tetragonal Pb$_{2}$FeTaO$_{6}$ (P4/mmm) (-3.6% biaxial strain in the (110) plane, other dimensions held) was studied in HSE06 (remark: not the ground state), where its magnetic moment per atom equals 0.50 Bohr magnetons per atom. Within PBEsol, tetragonal Hf$_{2}$VRu (P4/mmm) (remark: not the ground state) is found to have a magnetic moment per atom of 0.14 Bohr magnetons per atom. Within PBEsol, MnBO3 (R-3c) (on the lattice of YbBO3) is found to have a magnetic moment per atom of 0.80 Bohr magnetons per atom. Within LDA, tetragonal EuZnSbF (P4/nmm) is found to have a magnetic moment per atom of 1.73 Bohr magnetons per atom. orthorhombic Cr$_{2}$Ni$_{2}$AgAu$_{3}$ (Fmmm) (on the lattice of Cr2Pd2AgAu3) was studied in BEEF-vdW, where its magnetic moment per atom equals 1.08 Bohr magnetons per atom. Ba2YFe3O8 (P4/mmm) (-0.75% biaxial strain in the (100) plane) was studied in HSE06, where its magnetic moment per atom equals 1.07 Bohr magnetons per atom. Within B3PW91, tetragonal GdSF (P4/nmm) is found to have a magnetic moment per atom of 2.33 Bohr magnetons per atom. Within r2SCAN, trigonal Li$_{14}$MnCuO$_{9}$ (P3) (+3% biaxial strain in the (0001) plane, other dimensions held) (remark: doubtful: the run may have ended in a false, metastable or unconverged electronic or spin state) is found to have a magnetic moment per atom of 0.21 Bohr magnetons per atom. tetragonal CdFeRh$_{4}$Al$_{2}$ (P4/mmm) was studied in N12, where its magnetic moment per atom equals 0.54 Bohr magnetons per atom. Within PBEsol+SOC, tetragonal MnFe$_{5}$Ga$_{2}$ (I4/mmm) is found to have a magnetic moment per atom of 1.42 Bohr magnetons per atom. rhombohedral Fe$_{3}$Zn (R$\bar{3}$m) was studied in optPBE-vdW, where its magnetic moment per atom equals 0.99 Bohr magnetons per atom. MgCu2ZnO4 (Pmm2) was studied in TASK, where its magnetic moment per atom equals 0.16 Bohr magnetons per atom.